Calculated properties

Within r2SCAN+rVV10, Cd3HgZn4Se8 [R3m] (remark: doubtful: it includes the strain energy of another functional's geometry) is found to have a CdZnSe2–HgZnSe2 mixing energy (R3m endmembers as reference) of 0.124 meV/atom.